Crystal, Symmetry, Theory, Remark, top zone-centre optical mode [1/cm]
WPt3Cu2, P4/mmm, PET-OMAD-S (machine-learned potential), without LO-TO splitting, 223
RhNi4Al5, P4/mmm, DFT (PBEsol), without LO-TO splitting, 389